First-principles data

Task: estimate the optB88-vdW//rev-vdW-DF2 result for Ru(Me-amd)2(CO)2 adsorbed on Ru(0001) precovered with 4.4 C2H5 per nm² (1.59 nm² cell, Me-amd: N,N'-dimethylacetamidinate) (remark: the same calculation in rev-vdW-DF2 missed its lab check on clean surfaces; the layer rearranges into a higher form than its reference, and a lower one may exist; the search may have missed a lower arrangement of the layer).
Answer: E_ads (negative if bound) -2.20 eV